| Formula | Space group | Case | Method | Remark | Result |
|---|---|---|---|---|---|
| cyclohexasulfur (S) | - | biaxial ε_∥ = +0.75%, (0001) plane | rev-vdW-DF2 | - | effective mass of electrons 0.77 m0 |
| CeWO4 | #15 | - | DFT (r2SCAN) | doubtful: it includes the strain energy of another functional's geometry | ΔH_f -2.9 eV atom⁻¹ |
| SrLaSn4 | #10 | - | MACE-MPA-0 (machine-learned potential) | - | ΔH_f -0.5 eV atom⁻¹ |
| CaIrO3-type ZnGeO3 | - | - | RPA@r2SCAN | - | ΔH_f -1.7 eV atom⁻¹ |
| MgSr | #221 | - | hybrid DFT (HSE06) | - | ΔH_f 0.0 eV atom⁻¹ |
| Nd3FeSn | #221 | - | DFT-PBEsol | doubtful | net spin moment 1.9 μB per atom |
| Ge3As2Sb | #12 | biaxial ε_∥ = +1.5%, (001) plane | PBEsol+D3 | doubtful: it relaxed to a cell whose proportions differ from the given one's by over 8% | strain energy per atom 4.499 meV atom⁻¹; average in-plane normal stress (+ tensile, − compressive) 1.864 GPa |
| C6Cl6 | #14 | - | HSE06+D3(BJ) | - | average volume per atom 19 Å³/atom |
| monoclinic AlNbO4 | #12 | - | PET-OMat-S (machine-learned potential) | - | average volume per atom 12 Å³/atom |
| CdSn5Te6 | #12 | - | MACE-MPA-0 (machine-learned potential) | - | min. optical phonon freq. at Γ (imag. as negative) 21.13 1/cm |
| ScAl2Ga2N5 | #5 | - | hybrid DFT (HSE06) | - | theoretical E_g 4.2 eV |
| CdZn3S4 | #121 | - | Stillinger-Weber (force field) | - | c44 29.76 GPa; VRH Poisson's ratio 0.332; polycrystalline P-wave velocity 5.261 km/s; polycrystalline transverse sound velocity 2.638 km/s; Debye temperature derived from elastic moduli 319.3 K |